Computed values

PdAuSe4 [P2/m] was studied in r²SCAN+rVV10, where its formation energy equals -0.20 eV/atom.

IrSiP3 [Pc] was studied in r²SCAN, where its formation energy equals -0.57 eV/atom.

Within r²SCAN, LiAl2TaO6 [R3] is found to have a formation energy of -3.08 eV/atom.

ScMnCo [P4122] was studied in r²SCAN, where its formation energy equals -0.23 eV/atom.

Within r²SCAN, Ta3V10S25 [P-3m1] is found to have a formation energy of -1.12 eV/atom.

CsScTe2 [P63/mmc] was studied in r²SCAN+rVV10, where its formation energy equals -1.49 eV/atom.

SrAl12Sb6Se10 [I-43m] was studied in r²SCAN+rVV10, where its formation energy equals -0.75 eV/atom.

Within r²SCAN, La2Os3Zn [P63/mmc] is found to have a formation energy of -0.10 eV/atom.

Within HSE, LiDyS2 [R-3m] is found to have a formation energy of -2.04 eV/atom.

Ta4Os [I4/m] was studied in r²SCAN, where its formation energy equals -0.28 eV/atom.

Cs3GdLu2O6 [P63/mcm] was studied in r²SCAN, where its formation energy equals -2.84 eV/atom.

Within r²SCAN, CsRbSn2I6 [Pmc21] is found to have a formation energy of -1.04 eV/atom.

Ca3Mg8RuRh3 [I4/mmm] was studied in r²SCAN, where its formation energy equals -0.28 eV/atom.

InCr2Ti3N4 [P63/mmc] was studied in r²SCAN, where its formation energy equals -1.30 eV/atom.

Within r²SCAN, Ta3Nb4C7 [P63/m] is found to have a formation energy of -0.68 eV/atom.

Within r²SCAN, NaCaCuSiC6 [P3m1] is found to have a formation energy of -0.12 eV/atom.